## attack of water on Si(OH)3-OAl(OH)2(H2O) (a cluster representing aluminum silicate) that breaks the Si–O bond in aqueous solution, in neat water with 3 additional explicit waters, associative route
ωB97M-V/C-PCM//B3LYP-D4 results
remark: this method missed its lab check; the metal has fewer neighbors than in many solids, so may react far more easily than its film; the metal may hold too few waters; forms with a further bridge, which can be much lower, were left out
largest free energy barrier at 25 °C measured from the reactants or any preceding minimum: 84.4 kJ mol⁻¹
log10 k (Eyring, per bond, k in s⁻¹, 25 °C, pure water): -2.0